LaNiPdSn2 (P4/nmm) / r²SCAN / reflectance (450 nm): 37 % / reflectance (550 nm): 46 % / reflectance (633 nm): 52 % / reflectance (650 nm): 52 %
AgCu₂AlSe₄ (I-42m, no. 121) / r²SCAN / volume: 22 Å³/atom
La3Cu3Zn (Cmcm) / r²SCAN / nearest neighbours (Cu–Zn): 2.58 Å / nearest neighbours (Cu–Cu): 2.61 Å / nearest neighbours (La–Cu): 3.01 Å
HfSb₂ (P4/nmm, no. 129) / r²SCAN / electrons per atom (filled shells, Hf 5d): 3.1 / band centre from the Fermi level (filled shells, Hf 5d): -2.63 eV / electrons per atom (filled shells, Sb 5s): 1.6 / band centre from the Fermi level (filled shells, Sb 5s): -9.59 eV / electrons per atom (filled shells, Sb 5p): 3.4 / band centre from the Fermi level (filled shells, Sb 5p): -3.36 eV
MgZr (P-3m1, no. 164) / r²SCAN / states at the Fermi level: 0.56 per eV per atom
Ca₂IrIn₈ (P4/mmm, no. 123) / r²SCAN / field gradient Vzz (Ca): 0.18 ×10²¹ V/m² / field gradient's asymmetry (Ca): 0.00 / quadrupole coupling size (Ca): 0.179 MHz / highest NQR line (Ca): 0.038 MHz
La₂FeSn₄ (Amm2, no. 38) / r²SCAN / magnetic moment: 0.0 μB/atom
MgGe₂O₅ (C2/c, no. 15) / HSE06 / calculated least direct gap: 4.43 eV / calculated band gap with spin-orbit coupling: 4.43 eV
CeIrIn₂ (Cmcm, no. 63), Ir-193 Mossbauer data / r²SCAN / isomer shift against Ir metal (Ir): 0.41 mm/s
TiAgZn₄ (P6/mmm, no. 191) / r²SCAN / unscreened plasma energy of free electrons: 4.94 eV / least unscreened plasma energy over polarisations: 4.46 eV / lowest plasmon: 13.92 eV / sunlight absorbed by an opaque piece: 45 % / daylight through a 10 nm film: 34 % / width of hyperbolic range: 0.00 eV
MgV₃O₄F₄ (Pm, no. 6) / r2SCAN+U / electrons per atom (filled shells, V 3d): 3.0 / band centre from the valence band top (filled shells, V 3d): -2.98 eV / electrons per atom (filled shells, O 2p): 4.9 / band centre from the valence band top (filled shells, O 2p): -4.26 eV / electrons per atom (filled shells, F 2p): 5.7 / band centre from the valence band top (filled shells, F 2p): -6.44 eV
TlV₃O₆(SeO₃)₂ (P6₃, no. 173) / r²SCAN / electron effective mass: 11.00 m_e